First-principles data

Compound, Case, Theory, Remark, Result
gold(I) bromide (AuBr), "selenium substituting for bromine in a sheet, 1 in 18", DFT-LDA, "doubtful: the moment doesn't fit the electron count, so bands are partly filled on this k-mesh", net μ_spin per cell 0.641 μ_B; maximum local spin moment 0.160 μ_B
(111)-oriented fluorite-type cobalt disilicide surface, 15.5 Å film, GGA-PBEsol, doubtful: it includes the strain energy of another functional's geometry, specific surface energy 1.68 J m⁻²